LiGaO2 [Pna21], -0.5% biaxial strain in the (010) plane / mBJ / electron effective mass m* 0.52 mₑ
Al3PAsSb [Cm, no. 8] / PBE+D4 / electron effective mass m* 0.33 mₑ
LiBGeO4 [I-4, no. 82], (001) biaxial strain, ε = +2.4% / DFT (PBEsol) / electron effective mass m* 0.58 mₑ
Hf2Zr2S3Se5 [P3m1, no. 156], (0001) biaxial strain, ε = +2% / DFT (r2SCAN) / electron effective mass m* 0.55 mₑ
InGa3Al2Sb6 [P3m1, no. 156] / DFT (r2SCAN) (remark: doubtful: the gap is so narrow that the bands may be inverted) / electron effective mass m* 0.07 mₑ
HfZr2TiO8 [C222, no. 21], -3% [100] uniaxial strain / DFT (PBEsol) / electron effective mass m* 0.85 mₑ
CaSrHf2O6 [Pmm2, no. 25] / r²SCAN+rVV10 / electron effective mass m* 0.66 mₑ
SnGeSi10 [Cm, no. 8], (100) biaxial strain, ε = -1% / AM05 / electron effective mass m* 0.27 mₑ
Pb5STe4 [I4/mmm, no. 139], (001) plane strained biaxially by +2%, remaining dimensions unchanged / DFT (PBEsol) / electron effective mass m* 0.17 mₑ
In4TeSeS2, atomically thin sheet, uniaxially strained in-plane by +2%, normal to a shortest lattice vector / DFT (PBE) / electron effective mass m* 0.20 mₑ
calcium chloride [P42/mnm, no. 136] / DFT (PBEsol) / electron effective mass m* 0.92 mₑ
berlinite (aluminum phosphate), at 5 GPa / DFT (PBEsol) / electron effective mass m* 0.48 mₑ
Cd5Pb3Te8 [Cm, no. 8] / DFT (PBE) / electron effective mass m* 0.28 mₑ
InHF2 [P4/mmm], -2.4% biaxial strain in the (001) plane / DFT (PBE) / electron effective mass m* 0.30 mₑ
Sn3SiC4 [P-43m, no. 215], (001) biaxial strain, ε = +0.5% / DFT (PBE) (remark: doubtful: the k-points may have missed a band edge, or a crossing of bands) / electron effective mass m* 0.45 mₑ
MgCdPb2O4 [Pm, no. 6], shear strain of +3.6% between the [001] and [010] directions / DFT (PBE) / electron effective mass m* 0.60 mₑ
Na2TaNbO6 [P4/mmm, no. 123], (001) plane strained biaxially by -4.5%, remaining dimensions unchanged / DFT (PBEsol) (remark: doubtful) / electron effective mass m* 0.36 mₑ
SrMn2O4 [C2/c], +1.5% uniaxial strain along [100], other dimensions held / DFT (PBE) (remark: doubtful) / electron effective mass m* 1.38 mₑ
BST50 [Cmmm, no. 65], lattice fixed to that of BaSrHf2O6 / DFT (r2SCAN) / electron effective mass m* 0.71 mₑ
Al2Ga2P3As [Pm, no. 6], +1.6% strain along [100], no Poisson relaxation / DFT (PBEsol) / electron effective mass m* 0.25 mₑ
ZrTi3O8 [Immm, no. 71], (001) plane strained biaxially by +2%, remaining dimensions unchanged / DFT (PBE) (remark: doubtful) / electron effective mass m* 1.03 mₑ
CrOBr, sheet, -3% biaxial strain in its plane / optB86b-vdW / electron effective mass m* 0.99 mₑ
lithium arsenate [I4/mmm, no. 139] / DFT (r2SCAN) / electron effective mass m* 0.98 mₑ
HgZn3S4 [Cm, no. 8] / mBJ / electron effective mass m* 0.26 mₑ
Na3PS2Se2 [P21, no. 4] / LAK / electron effective mass m* 0.57 mₑ
monoclinic rubidium molybdate, +1.5% [100] uniaxial strain / DFT (PBEsol) (remark: doubtful) / electron effective mass m* 1.88 mₑ
CdZnGe4O10 [Amm2, no. 38], (001) biaxial strain, ε = -2.4% / DFT (LDA) / electron effective mass m* 0.22 mₑ
SnSiO4 [I41/amd] / DFT (r2SCAN) / electron effective mass m* 0.29 mₑ
yttrium tantalate [P-4m2, no. 115] / DFT (PBEsol) (remark: doubtful) / electron effective mass m* 0.65 mₑ
YSc2In2N5 [P1, no. 1] / DFT (LDA) / electron effective mass m* 0.47 mₑ
Ga5PSb4 [I-4] / PBEsol+D3 / electron effective mass m* 0.02 mₑ
LaGe2SbTe5 [P3m1] / rev-vdW-DF2 / electron effective mass m* 0.24 mₑ